Calculations on the (110) tetragonal Al4Ni surface (space group I4/m, #87) (d_slab = 17.3 Å) with PBE+D2 (remark: doubtful: it includes the strain energy of another functional's geometry) yield a surface energy of 1.07 J/m².
Calculations on the (001) face-centered cubic Li surface (d_slab = 19.4 Å) with PBEsol yield a work function of 3.13 eV. Experiment gives Li (phase not stated) a work function of 2.9 eV (polycrystal, not well substantiated, field emission).
Calculations on the (10-10) hexagonal WN surface (space group P63mc, #186) (d_slab = 5.0 Å) with PBE yield a work function of 5.05 eV. When WN (phase not stated) is measured, the work function is 5 eV (capacitor top electrode material).
Calculations on the (100) tetragonal PdRuGdSi2 surface (space group I-4m2, #119) (d_slab = 6.1 Å) with r2SCAN yield a work function of 4.12 eV.
With PBE, we obtain for the (001) B1 ZnO surface (d_slab = 10.8 Å) a calculated band gap of 0.65 eV. Experimentally, bulk ZnO (wurtzite, P63mc) has a band gap of 3.37 eV (bulk).
With PBE, we obtain for the (100) orthorhombic Al3P2As surface (space group Pmn21, #31) (d_slab = 9.9 Å) an ionization potential of 5.58 eV.
With PBE+D3, we obtain for 1T-SnSSe (remark: doubtful: it includes the strain energy of another functional's geometry) an energy of formation of -0.40 eV per atom.
With r²SCAN+rVV10, we obtain for the (110) tetragonal Ru2TaTi surface (space group P4/mmm, #123) (d_slab = 8.7 Å) a density of states within about 0.2 eV of the Fermi level of 0.614 states/eV per atom.